* AgHgSI in Pmma: HSE06+D3 calculated band-gap energy 2.38 eV
* CuMgTeSe3 in P21: hybrid DFT (HSE06) calculated band-gap energy 0.00 eV
* Ba₄Sr₂Ta₂O₁₁ in Amm2: hybrid DFT (HSE06) calculated band-gap energy 4.63 eV
* NaVWO₆ in P-1: hybrid DFT (HSE06) calculated band-gap energy 4.42 eV
* CaMnTc₂O₆ in Pc: hybrid DFT (HSE06) calculated band-gap energy 2.51 eV
* RbAuTe in Pmma: DD-r2SCANH with spin-orbit coupling calculated band-gap energy 2.55 eV
* RbNa2CoO2 in I4/mmm: DFT (r2SCAN) calculated band-gap energy 1.76 eV
* MgAl₂SiN₄ in I-4: hybrid DFT (HSE06) calculated band-gap energy 4.46 eV